DFT results

| Compound | Symmetry | Theory | Result |
|---|---|---|---|
| Ba2ZrNbO6(111) slab | #225 | r2SCAN meta-GGA | γ_surf 1.6 J/m2 |
| MgIn2 | #129 | r2SCAN+rVV10 | E_f 0.0 eV/atom |
| Ba4MgSnNb2O12 | #166 | r2SCAN meta-GGA | net spin moment 0.0 μB/atom |
| Ra6IrPt | R3 | r2SCAN meta-GGA | bulk modulus 11 GPa |